r2SCAN+U run on Ba3EuTa2O9 (space group P-3m1) finished: Curie Weiss temperature = -0.65 K
r2SCAN+U run on Eu2Pd2In (space group C2/c) finished: Curie Weiss temperature = 32 K
DFT (r2SCAN) run on Co1 In2 Sc1 (space group No. 63) finished: Curie Weiss temperature = 200 K
DFT (r2SCAN) run on Ti2V2Ru (space group I4/mmm) (remark: The state that began with all its spins parallel has lost its moments, and lies 59 meV per spin above this order in r2SCAN, which is far less than parallel spins do in the model. So its spins don't follow the model, and none of these values can be relied on) finished: Curie Weiss temperature = -782 K
DFT (r2SCAN) run on Mn4 Ni1 O8 (space group No. 12) finished: Curie Weiss temperature = -99 K
DFT (r2SCAN) run on Y6RuSn2 (space group P-62m) finished: Curie Weiss temperature = 39 K
DFT (r2SCAN) run on Zr6VGa2 (space group P-62m) finished: Curie Weiss temperature = 142 K
DFT (r2SCAN) run on Cr1 Ni5 (space group No. 189) finished: Curie Weiss temperature = 149 K
r2SCAN+U run on α-Eu2GeS4 finished: Curie Weiss temperature = 2.2 K
DFT (r2SCAN) run on SrFe2C2 (space group I4/mmm) (remark: The state that began with all its spins parallel has moments of quite other sizes, and lies 55 meV per spin above this order in r2SCAN, which is far less than in the model. So its spins don't follow the model, and none of these values can be relied on) finished: Curie Weiss temperature = -822 K
DFT (r2SCAN) run on Fe1 Ge3 La1 (space group No. 107) finished: Curie Weiss temperature = 437 K
DFT (r2SCAN) run on tetragonal cobalt(II) selenide (space group No. 129) finished: Curie Weiss temperature = -399 K
DFT (r2SCAN) run on Co2 Ti1 Zn1 (space group No. 123) finished: Curie Weiss temperature = -206 K
DFT (r2SCAN) run on Ge1 Mn1 O1 (space group No. 44) finished: Curie Weiss temperature = 76 K
DFT (r2SCAN) run on Fe2RhSe4 (space group C2/m) (remark: With all its spins parallel, the crystal lies 35 meV per spin above this order in r2SCAN+rVV10, which is far more than in the model. So its spins don't follow the model, and none of these values can be relied on) finished: Curie Weiss temperature = 143 K
DFT (r2SCAN) run on nickel manganite (NiMn2O4) (space group No. 43) finished: Curie Weiss temperature = -409 K; vs experimental value: NiMn2O4 (Fd-3m): Curie-Weiss temperature = -392 K
DFT (r2SCAN) run on B1 Co2 Ni1 Sc1 (space group No. 123) finished: Curie Weiss temperature = -222 K
DFT (r2SCAN) run on Te3 V1 (space group No. 63) finished: Curie Weiss temperature = -8.5 K
DFT (r2SCAN) run on ordered Cr2In0.5Al0.5C (space group No. 187) finished: Curie Weiss temperature = -465 K
DFT (r2SCAN) run on La1 Mg2 Sc1 (space group No. 123) finished: Curie Weiss temperature = 12 K
r2SCAN+U run on Co2 Eu1 P2 (space group No. 139) finished: Curie Weiss temperature = 56 K; vs experimental value: Curie-Weiss temperature = 20 K
DFT (r2SCAN) run on Zr3Co2RuGa3 (space group P-62m) finished: Curie Weiss temperature = 73 K, magnon bandwidth = 347 meV, fastest magnon speed = 120 km/s, slowest magnon speed = 69 km/s
r2SCAN+U run on Br3 Eu1 In1 (space group No. 63) finished: Curie Weiss temperature = 2.0 K
DFT (r2SCAN) run on Co2 Si1 Zn1 (space group No. 225) finished: Curie Weiss temperature = -53 K
DFT (r2SCAN) run on tetragonal MnV2O4 (space group No. 88) finished: Curie Weiss temperature = -159 K
DFT (r2SCAN) run on V3 Zn4 (space group No. 176) (remark: The state that began with all its spins parallel has moments of quite other sizes, and lies 44 meV per spin above this order in r2SCAN, which is far less than in the model. So its spins don't follow the model, and none of these values can be relied on) finished: Curie Weiss temperature = -1410 K
DFT (r2SCAN) run on Al2 Co3 Ga2 (space group No. 166) (remark: With all its spins parallel, the crystal lies 7.9 meV per spin above this order in r2SCAN, which is far more than in the model. So its spins don't follow the model, and none of these values can be relied on) finished: Curie Weiss temperature = 319 K
DFT (r2SCAN) run on Ba4 La1 O12 Ru3 (space group No. 8) finished: Curie Weiss temperature = -326 K
DFT (r2SCAN) run on Ga3 Mn2 Nb3 (space group No. 71) finished: Curie Weiss temperature = -929 K
DFT (r2SCAN) run on Co1 Nb1 Ru1 (space group No. 194) finished: Curie Weiss temperature = 94 K
DFT (r2SCAN) run on Ba2FeTiO6 (space group Fm-3m) finished: Curie Weiss temperature = -1.7 K
DFT (r2SCAN) run on Rh2Pt9Zn (space group P4/mmm) finished: Curie Weiss temperature = 75 K